First-principles data

We ran HSE06 on a (001) slab of pyrite-type osmium disulfide (film 11.3 angstroms in thickness) and found that its electron affinity is 4.38 eV. We ran vdW-DF2 on a (010) slab of ordered Sn<sub>0.5</sub>Ge<sub>0.5</sub>S (No. 8) (film 4.0 angstroms in thickness) and found that its electron affinity is 3.77 eV. We ran HSE06@PBE on a (010) slab of In<sub>3</sub>P<sub>2</sub>As (No. 44) (film 18.9 angstroms in thickness) and found that its electron affinity is 4.19 eV. When the (0001) surface of α-Ga2O3 (R-3c) (9.0 Å film) is calculated with RPBE+D3, the electron affinity is 3.96 eV. As measured, Ga2O3 (C2/m) has an electron affinity of 4 eV (approximate). We ran LDA on a (110) slab of cristobalite-like germanium diselenide (No. 122) (film 8.1 angstroms in thickness) and found that its electron affinity is 4.79 eV. We ran HSE06@PBE on a (100) slab of SrCa<sub>2</sub>F<sub>6</sub> (No. 139) (film 3.9 angstroms in thickness) and found that its electron affinity is 1.06 eV. When a (100) slab of PbSiGe<sub>2</sub> (No. 31) (film 8.4 angstroms in thickness) is calculated with PBE, the electron affinity is 4.40 eV. We ran PBE+D3(BJ) on a sheet of BiNbS2Se2 (Pm) (3 layers) (remark: doubtful) and found that its electron affinity is 5.33 eV. When a (010) slab of ordered Sc<sub>0.5</sub>Al<sub>0.5</sub>N (No. 12) (film 4.5 angstroms in thickness) is calculated with PBEsol, the electron affinity is 3.48 eV. We ran PBE on a (11-20) slab of ordered Al<sub>0.5</sub>Ga<sub>0.5</sub>P (No. 156) (film 7.8 angstroms in thickness) and found that its electron affinity is 3.92 eV. When a (10-10) slab of Li<sub>4</sub>SrP<sub>2</sub> (No. 166) (film 6.1 angstroms in thickness) is calculated with PBE0@PBE, the electron affinity is 2.47 eV. When the (110) surface of zinc-blende AlAs (F-43m) (10.0 Å film) is calculated with PBE+D3(BJ), the electron affinity is 4.53 eV. Experimentally, AlAs (F-43m) has an electron affinity of 3.5 eV (300 K). When the (11-20) surface of RbO3Cl (R3m) (9.1 Å film) is calculated with HSE06@PBE, the electron affinity is 0.86 eV. When the (110) surface of ZnTe (F-43m) (4.4 Å film) is calculated with HSE06@PBE, the electron affinity is 2.81 eV. Measurements on ZnTe (zincblende, F-43m) find an electron affinity of 3.53 eV. We ran r2SCAN on a (100) slab of ordered Ga<sub>0.8</sub>Al<sub>0.2</sub>Sb (No. 44) (film 4.4 angstroms in thickness) and found that its electron affinity is 3.82 eV. When a 2D sheet of GeI<sub>2</sub> (germanium diiodide) (No. 166) (3 layers thick) is calculated with rev-vdW-DF2, the electron affinity is 3.97 eV. We ran PBE+D3(BJ) on a (10-10) slab of ordered Ge<sub>0.75</sub>Si<sub>0.25</sub> (No. 186) (13.6 Å thick hydrogen-passivated film) and found that its electron affinity is 3.66 eV. When the (11-20) surface of CdSiN2 (R3m) (7.8 Å film) is calculated with PBE, the electron affinity is 4.55 eV. When the (11-20) surface of InGaNAs (P3m1) (5.7 Å film) is calculated with PBE, the electron affinity is 4.69 eV. We ran PBE+D3 on a 2D sheet of Hg<sub>2</sub>GeO<sub>4</sub> (No. 70) (1 monolayer) and found that its electron affinity is 4.38 eV. We ran LDA on a 2D sheet of alpha-tin monoxide (5 layers thick) and found that its electron affinity is 4.28 eV. In experiments on SnO (P4/nmm), the electron affinity is 3.8 eV (printed film about 4 nm thick, UPS). When a (11-20) slab of In<sub>2</sub>GaSbAs<sub>2</sub> (No. 156) (film 6.6 angstroms in thickness) is calculated with HSE06, the electron affinity is 4.27 eV. We ran PBE+D3(BJ) on a sheet of 2H-CdI2 (P-3m1) (4 layers) and found that its electron affinity is 3.91 eV. When a (110) slab of K<sub>2</sub>HgO<sub>2</sub> (No. 139) (film 8.3 angstroms in thickness) is calculated with HSE06@PBE, the electron affinity is 1.66 eV. We ran PBE on a (100) slab of Sr<sub>2</sub>ZrTiO<sub>6</sub> (No. 87) (film 8.5 angstroms in thickness) and found that its electron affinity is 3.07 eV. When a 2D sheet of PtS<sub>2</sub> (platinum disulfide) (No. 164) (4 layers thick) is calculated with LDA, the electron affinity is 5.18 eV. When a (110) slab of ZrPtGe (No. 216) (film 4.3 angstroms in thickness) is calculated with PBEsol, the electron affinity is 3.97 eV. When a 2D sheet of ordered GeAs<sub>0.5</sub>P<sub>0.5</sub> is calculated with RPBE (remark: doubtful), the electron affinity is 3.80 eV. When a (110) slab of tetragonal silver thiogallate (film 6.1 angstroms in thickness) is calculated with HSE06@PBE, the electron affinity is 3.87 eV. We ran PBE+D3(BJ) on a 2D sheet of GaSe (gallium selenide) and found that its electron affinity is 4.08 eV. When a 2D sheet of In<sub>4</sub>Ga<sub>2</sub>SeS<sub>5</sub> is calculated with PBE+D3 (remark: doubtful), the electron affinity is 4.26 eV. We ran PBE on a (11-20) slab of α-lithium aluminum oxide (No. 166) (film 8.4 angstroms in thickness) and found that its electron affinity is 2.38 eV.